{"compound": "substrate-free HfO2 film 3 cation layers thick, cut parallel to the (101) plane of the tetragonal P42/nmc crystal", "system": "bare slab, lateral cell dimensions optimized, areas based on the original cut, indices in the 3.6 × 3.6 × 5.2 Å basis", "method": "one-shot HSE06 on r²SCAN+rVV10 orbitals and geometries", "remark": "not checked against measurements; the film left that phase as it relaxed, and what it became depends on the search", "slab energy in excess of the bulk crystal divided by the total area of both surfaces [J/m^2]": 0.928, "excess energy over the monoclinic bulk crystal (space group P21/c) [meV per cation]": 587.1}
{"compound": "a free-standing (111) film of 5 cation layers cut from polar orthorhombic (Pca21) Hf0.5Zr0.5O2", "system": "polar axis c, Hf and Zr in alternate planes, with 3 NH3 taken up on each face per 45 Å² cell", "method": "r²SCAN+rVV10", "remark": "not checked against measurements; includes the effect of the field from its faces' net charge", "surface excess energy per unit area relative to the parent crystal and gaseous NH3 at 0 K, averaged over both sides [J/m^2]": 0.500, "energy with respect to the bulk monoclinic (P21/c) phase and isolated NH3 at 0 K [meV per cation]": 180.4, "average adsorption energy E_ads per NH3 molecule, referenced to the clean slab (negative if favourable) [eV]": -1.097}
{"compound": "slab model of the orthorhombic Pca21 ZrO2 (101) surface (free-standing, 5 cation layers)", "system": "polar axis along c, clean surfaces, labeled by the as-cut polarization", "method": "LDA on r²SCAN+rVV10 geometries", "remark": "not checked against measurements; the film left that phase as it relaxed, and what it became depends on the search", "slab energy in excess of the bulk crystal divided by the total area of both surfaces [J/m^2]": 1.881, "excess energy over the monoclinic bulk crystal (space group P21/c) [meV per cation]": 910.7, "E_vac(P+ face) − E_vac(P− face) [eV]": 0.00}